Simulation summary

Q: What does r²SCAN give for L21 CuAuZn2?
A: The density is 11.5 g/cm³.

Task: estimate the r²SCAN result for Y2PtIn3 [Pmm2].
Answer: width of hyperbolic range 0.00 eV and mean interband ε2 from 800 to 2500 nm 27

Q: What does r²SCAN give for Ca4Pd2Ag3 [P-3m1]?
A: The interband ε2 (0.5 eV) is 67, the interband ε2 (0.75 eV) is 35, the interband ε2 (1 eV) is 25, the interband ε2 (1.25 eV) is 25, the interband ε2 (1.5 eV) is 21 and the interband ε2 (2 eV) is 9.7.

Task: estimate the r2SCAN+rVV10 result for C15H12N4 [P-1].
Answer: electron density of states mass 3.9 m_e, effective density of conduction states at 300 K 2e+20 per cm³, distance to the next conduction band 0.02 eV, hole mass 7.0 m_e, hole density of states mass 11 m_e and effective density of valence states at 300 K 9.6e+20 per cm³

Q: What does r²SCAN give for BaNbRhAs2 [I-4m2]?
A: The bulk modulus is 76 GPa.

Q: What does r2SCAN+rVV10 give for C12H22N6O10 [P-1]?
A: The mean electron mass is 22.00 electron masses.

Task: estimate the r²SCAN result for EuY2S4 [Pnma].
Answer: site moments (Eu) 6.78 μB

Task: estimate the r²SCAN result for DyAu2Al2 [P4/nmm].
Answer: states at Fermi level with spin-orbit coupling 0.39 per eV per atom